Computed values

| compound | system | method | remark | thermochemical threshold energy at 0 K [eV] |
|---|---|---|---|---|
| the gas-phase ion-pair formation e⁻ + Zr(NH2)2(NMe2) → Zr(NH2)2⁻ + NMe2⁺ (rearranged) + e⁻ | - | PBE0-D3(BJ)//ωB97X-D3(BJ) | not checked against measurements | 9.38 |
| gas-phase DEA channel yielding ScCl$_{2}$⁻ and the 2-propyl radical from Sc(iPr)Cl$_{2}$ | - | CCSD(T)//ωB97X-D3(BJ) | not checked against measurements; spin-contaminated | 1.33 |
| gas-phase dissociative electron attachment e⁻ + TeCl(OSiMe3) → Te(OSiMe3) + Cl⁻ | - | PBE0-D3(BJ)//ωB97X-D3(BJ) | not checked against measurements | -0.78 |
| the gas-phase dissociative ionization e⁻ + AlF3(py) → AlF2(py) + F⁺ + 2 e⁻ | py: pyridine | CCSD(T)//ωB97X-D3(BJ) | not checked against measurements | 24.53 |
| pyridine⁺ + TiCl$_{4}$ + 2 e⁻ channel of gas-phase electron-impact ionization of TiCl$_{4}$(py) | py: pyridine | ωB97M-V//ωB97X-D3(BJ) | not checked against measurements | 9.77 |
| gas-phase dissociative electron capture by SnCl$_{3}$(CF3COCHCOCF3) yielding CF3COCHCOCF3⁻ and neutral SnCl$_{3}$ | hfac: hexafluoroacetylacetonato | PBE0-D3(BJ)//ωB97X-D3(BJ) | not checked against measurements | -1.07 |
| gas-phase dissociative electron attachment e⁻ + CoCp(CO)(CNMe) → CoCp(CNMe)⁻ + CO | CNMe: methyl isocyanide | r2SCAN-D4//ωB97X-D3(BJ) | not checked against measurements; the double hybrid and the other functionals disagree | 1.24 |
| gas-phase dissociative electron attachment e⁻ + Si(OH)(OMe)3 → Si(OMe)3⁻ + OH | - | CCSD(T)//ωB97X-D3(BJ) | not checked against measurements | 4.51 |
| gas-phase dissociative electron attachment e⁻ + Hf(NiPr2)(OMe)3 → Hf(OMe)3⁻ + NiPr2 | - | r2SCAN-D4//ωB97X-D3(BJ) | not checked against measurements | 3.48 |
| gas-phase ion-pair formation e⁻ + SbCl2(NHtBu) → SbCl(NHtBu)⁺ + Cl⁻ + e⁻ | - | B2GP-PLYP-D3(BJ)//ωB97X-D3(BJ) | not checked against measurements | 6.63 |
| electron-impact fragmentation of SeH(NiPr$_{2}$) gas into the cation Se(NiPr$_{2}$)⁺ and the atomic anion H⁻ | - | CCSD(T)//ωB97X-D3(BJ) | not checked against measurements | 9.09 |
| gas-phase dissociative ionization e⁻ + PH(NEtMe)2 → P(NEtMe)2⁺ + H + 2 e⁻ | - | B2GP-PLYP-D3(BJ)//ωB97X-D3(BJ) | not checked against measurements | 8.40 |
| gas-phase ion-pair formation e⁻ + Mn(EtCp)(OH) → Mn(OH)⁺ + EtCp⁻ + e⁻ | - | B2GP-PLYP-D3(BJ)//ωB97X-D3(BJ) | not checked against measurements | 8.96 |
| gas-phase dipolar dissociation e⁻ + Fe(CO)$_{4}$(N$_{2}$) → Fe(CO)$_{4}$⁻ + N$_{2}$⁺ + e⁻ | - | PBE0-D3(BJ)//ωB97X-D3(BJ) | not checked against measurements; the double hybrid and the other functionals disagree | 14.02 |
| gas-phase dissociative electron attachment e⁻ + Sc(tBu)Cl2 → Sc(tBu)Cl⁻ (rearranged) + Cl | - | B2GP-PLYP-D3(BJ)//ωB97X-D3(BJ) | not checked against measurements; spin-contaminated | 4.62 |
| gas-phase ion-pair formation e⁻ + La(OH)(OiPr)2 → La(OH)(OiPr)⁺ + OiPr⁻ + e⁻ | - | PBE0-D3(BJ)//ωB97X-D3(BJ) | not checked against measurements | 7.69 |
| gas-phase dissociative electron attachment e⁻ + La(NH2)(OEt)2 → La(NH2)(OEt) + OEt⁻ | - | B2GP-PLYP-D3(BJ)//ωB97X-D3(BJ) | not checked against measurements | 3.07 |
| gas-phase dissociative ionization e⁻ + CoFCl(tmeda) → CoFCl + tmeda⁺ + 2 e⁻ | tmeda: tetramethylethylenediamine | B2GP-PLYP-D3(BJ)//ωB97X-D3(BJ) | not checked against measurements | 9.37 |
| heterolytic Nb–tBu cleavage of gas-phase Nb(tBu)Cl$_{4}$ by electron impact, yielding NbCl$_{4}$⁻ and the tert-butyl cation with the electron scattered | - | PBE0-D3(BJ)//ωB97X-D3(BJ) | not checked against measurements | 5.30 |
| gas-phase dissociative ionization e⁻ + SbH2(OSiMe3) → SbH2⁺ + OSiMe3 + 2 e⁻ | - | r2SCAN-D4//ωB97X-D3(BJ) | not checked against measurements | 12.07 |
| gas-phase dissociative ionization e⁻ + Hdmamp → CH3C(CH2)(CH3)OH + NMe2⁺ (rearranged) + 2 e⁻ | parent molecule: 1-dimethylamino-2-methyl-2-propanol | r2SCAN-D4//ωB97X-D3(BJ) | - | 8.94 |
| gas-phase dissociative electron attachment e⁻ + Nb(iPr)F$_{4}$ → NbF$_{4}$ + iPr⁻ | - | B2GP-PLYP-D3(BJ)//ωB97X-D3(BJ) | not checked against measurements | 2.52 |
| gas-phase dissociative electron attachment e⁻ + La(iPr-fmd)3 → La(iPr-fmd)2 + iPr-fmd⁻ | iPr-fmd: N,N'-diisopropylformamidinato | r2SCAN-D4//ωB97X-D3(BJ) | not checked against measurements | 2.79 |
| the gas-phase dissociative ionization e⁻ + Co(MeCp)H → Co(MeCp) + H⁺ + 2 e⁻ | - | CCSD(T)//ωB97X-D3(BJ) | not checked against measurements | 16.59 |